LAK on r2SCAN geometries run on non-crystalline In–Ga–Zn oxide with [In]:[Ga]:[Zn] = 10:1:1, O atom (bonded to 4 In; 3.61 Å from the defect) at interstitial H (charge -1; as a hydroxyl; nearest metals Ga at 2.5 Å, In at 2.7 Å, In at 2.9 Å, In at 2.9 Å and In at 2.9 Å) (remark: such values missed their lab check; a learned potential made the glass; metals trap two of the electrons, and in HSE06 such forms are almost never as stable as charge +1) finished: quadrupole coupling C_Q of ¹⁷O = -2.37 MHz